With r2SCAN meta-GGA, we obtain for CoPt3Al4 (#146) (at 4.5 GPa) (remark: without LO-TO splitting) a highest Γ-point phonon frequency of 387 1/cm.
Calculations on Fe5Al4Si (P4/mmm) (-3% biaxial strain in the (110) plane) with GGA-PBEsol yield a density of states N(E) averaged over approximately EF ± 0.2 eV of 0.985 states/eV per atom, a spin polarization ratio near the Fermi energy of -46.56 %, a maximum local spin moment of 0.699 Bohr magnetons, an energy difference ΔE with respect to the unstrained lattice of 29.62 meV atom⁻¹ and an average of the two in-plane principal stresses (tension taken as positive) of -14.99 GPa.
With GGA-PBEsol, we obtain for BaPdSb (#187) a volume of 29.0 Å³/atom.
With PET-OMat-S (machine-learned potential), we obtain for Cu7Ge (Fm-3m) (remark: without LO-TO splitting) a highest Γ-point phonon frequency of 235 1/cm.
With LAK, we obtain for KLiS (#129) an E_f of -1.45 eV/atom.
Calculations on Sc2AlN3 (I4/mmm) (+2% biaxial strain in the (001) plane) with HSE06 hybrid DFT yield a unit-cell edge length a of 3.173 Å, a cell length c of 12.82 Å, a mass per unit volume of 4.088 g/cm^3, an average nearest-neighbor distance ⟨dNN⟩ of 2.056 Å, a minimum distance from Sc to its nearest neighbors of 2.082 Å and a first-shell Sc bond distance (max.) of 2.298 Å.
Calculations on Cs2KZrOF5 (I4mm) with GGA-PBEsol yield an E_f of -3.15 eV/atom.
With PET-OMat-S (machine-learned potential), we obtain for In7P2As2Sb3 (#160) a lowest q = 0 optical phonon frequency ν_opt (minus sign if imaginary) of 20.22 1/cm.
Calculations on Lu2Pd2Si (#71) with GGA-PBEsol yield a volume of 18.7 Å³/atom.
With r²SCAN+SOC, we obtain for BaPdSn2 (#166) a density of states N(E) averaged over approximately EF ± 0.2 eV of 0.356 states/eV per atom and a mean Fermi speed of 6.457 10⁵ m/s.
Calculations on Cu2HgSiSe2S2 (#42) with PET-MAD-S 1.6 (machine-learned potential) yield a bulk modulus K of 66 GPa.
Calculations on Be2CdPbSe4 (#82) with r2SCAN meta-GGA yield an E_f of -0.69 eV/atom.